Computed values

At the transition-state theory on ωB97M-V//r2SCAN+rVV10 level, the etch step (*Si)2(*SiH)SiH + HF(g) → (*Si)2SiHF + *SiH2 (HF breaking the Si-Si dimer bond) on dimer-reconstructed Si(100)-(2×1) surface with each dimer atom capped by one H (1.18 nm² cell) (remark: r2SCAN+rVV10 missed its lab check on barriers) shows a log10 r (r in s⁻¹ per free site) from the gas phase at 1 Torr, 25 °C of -21.3, a log10 r (r in s⁻¹ per free site) from the gas phase at 1 Torr, 250 °C of -10.7, a log10 r (r in s⁻¹ per free site) from the gas phase at 1 Torr, 600 °C of -4.9, a log10 k$_{ads}$→TS (s⁻¹) at 25 °C, adsorbed state as reactant of -15.3 and a log10 k$_{ads}$→TS (s⁻¹) at 250 °C, adsorbed state as reactant of -3.5.